{"formula": "tetragonal ScNb2Al", "sg": "P4/mmm", "case": "Mg_Sc, 1 in 8", "xc": "GGA-PBEsol", "substitution energy E_sub [eV]": 0.73}
{"formula": "Nb4CoP", "sg": "P4/mcc", "case": "B substituting for P, 1 in 4", "xc": "r²SCAN", "substitution energy E_sub [eV]": 1.07}
{"formula": "orthorhombic ordered BaSe0.25Te0.75", "sg": "Cmmm", "case": "P_Se, 1 in 4", "xc": "PET-OMat-S (machine-learned potential)", "substitution energy E_sub [eV]": 2.61}
{"formula": "orthorhombic Hg2Zn5Se7", "sg": "Imm2", "case": "Al_Hg, 1 in 4", "xc": "LDA", "remark": "doubtful: it includes the strain energy of another functional's geometry", "substitution energy E_sub [eV]": -0.38}
{"formula": "rhombohedral Y3Pd2", "sg": "R-3", "case": "Sc_Y (10-fold site), 1 in 18", "xc": "MACE-MPA-0 (machine-learned potential)", "substitution energy E_sub [eV]": 0.07}
{"formula": "cubic TiCoCuAl", "sg": "F-43m", "case": "Ni_Cu, 1 in 8", "xc": "r²SCAN", "substitution energy E_sub [eV]": -0.73}
{"formula": "tetragonal ordered AgCl0.75Br0.25", "sg": "I-42m", "case": "Te_Cl (site 2 of 2), 1 in 12", "xc": "r²SCAN", "substitution energy E_sub [eV]": 1.75}
{"formula": "Ge8S3Se5", "sg": "Pm", "case": "Sb substituting for S (site 2 of 3), 1 in 6", "xc": "SOGGA", "remark": "doubtful: it includes the strain energy of another functional's geometry", "substitution energy E_sub [eV]": 1.13}